First-principles data

SiH3CH3 on Si-precovered (13.4 nm⁻²) Ni-terminated δ-Ni2Si(100), b<a<c (periodic surface cell of 1.05 square nanometres) was studied in r2SCAN+rVV10//rev-vdW-DF2 (remark: the same calculation in rev-vdW-DF2 missed its lab check on clean surfaces; it may split as it lands; it binds differently on the clean surface), where its change in adsorption energy relative to the clean surface (positive = weaker binding) equals 1.71 eV.
The band of the rock of CH3 bonded to C (mixed with the rock of CH3 bonded to N; the lower in wavenumber of 2 such; one mode per cell) at the reacting site after the step O-H* + (O)2Hf(NEtMe)2* → (O)3Hf(NEtMe)* + HNEtMe (earlier: Hf(NEtMe)4 binds at O-H and loses NEtMe as HNEtMe, then the grafted group loses NEtMe as HNEtMe to another O-H) on OH-terminated amorphous SiO2 (4.1 OH nm⁻²) (slab model with a cell area of 1.5 nm²) was studied in PBEsol (remark: such values missed their lab check in r2SCAN+rVV10; one small patch, and a learned potential made the glass; the product may have lower forms), where its harmonic frequency ω equals 1056 1/cm.